Calculated properties

compound; case; functional; remark; lower limit of log10 of the uptake rate on Cu(111) over that on SiOCH (150 °C); lower limit of log10 of the uptake rate on Cu(111) over that on SiOCH (250 °C); lower limit of log10 of the uptake rate on Cu(111) over that on SiOCH (350 °C); upper limit of log10 of the uptake rate on Cu(111) over that on SiOCH (150 °C); upper limit of log10 of the uptake rate on Cu(111) over that on SiOCH (250 °C); upper limit of log10 of the uptake rate on Cu(111) over that on SiOCH (350 °C)
bare Cu(111) versus methylated amorphous SiO2 (a model of SiOCH), with 2.8 Si-CH3 and 1.4 OH per nm²; "initial uptake of bis(ethylcyclopentadienyl)ruthenium after the inhibitor pyrrole (100 Pa; a layer with a one-molecule gap in each cell wherever it stays), precursor at 10 Pa"; transition-state theory on optB88-vdW//r2SCAN+rVV10 (no better than guessing on published processes); "r2SCAN+rVV10 missed its lab check on sticking probabilities; first steps on ideal surfaces, not a film's selectivity; one patch of a glass that a learned potential made; the limits are for a further step that takes 1 s or no time; the slab may have a lower form; this approach missed its lab check on selectivity; uptake on Cu(111) is rough; uptake on SiOCH may be too high"; 9.4; 9.8; 7.6; 18.1; 13.2; 10.4